Computed values

| Crystal | Space group | Method | Remark | Result |
|---|---|---|---|---|
| GaAuLaCd | #216 | HSE06 | doubtful | mean Fermi velocity 8.850 10⁵ m/s |
| Ag₂ScSr | #123 | r²SCAN | - | mean Fermi velocity 4.222 10⁵ m/s; Drude plasma energy (mean over directions) 4.553 eV; Drude plasma energy (in the basal plane) 4.846 eV; Drude plasma energy (along c) 3.901 eV; resistivity times mean free path, ρλ (mean over directions) 11.09 10⁻¹⁶ Ω m²; resistivity times mean free path, ρλ (in the basal plane) 10.04 10⁻¹⁶ Ω m² |